Calculated properties

compound	space group	method	result
cubic Rb2InWF6	Fm-3m, No. 225	r2SCAN+U	net magnetization 0.0 μB per atom
rhombohedral AcMg3Bi3	R-3, No. 148	r2SCAN+rVV10	minimum magnesium–bismuth bond distance d_min 2.92 angstrom; minimum actinium–bismuth bond distance d_min 3.41 angstrom
monoclinic SrTeO3·H2O	P2_1/c, No. 14	r2SCAN+rVV10	slope of Eg versus pressure 17.9 meV/GPa; calculated slope of Eg versus the natural logarithm of volume -0.74 eV; calculated aV (lowest direct gap) -0.74 eV; bulk modulus under hydrostatic loading 41.5 GPa
orthorhombic Mn2Pd3Pt	Cmmm, No. 65	r2SCAN	bare Drude plasma energy 4.61 eV; smallest principal value of unscreened ħω_p 3.87 eV; solar energy absorption of an opaque layer 38 %; visible light transmittance of a 10 nm film 16 %; spectral extent of optical hyperbolicity 0.00 eV; absorptive part ε2 of the interband dielectric function averaged from 800 to 2500 nm 35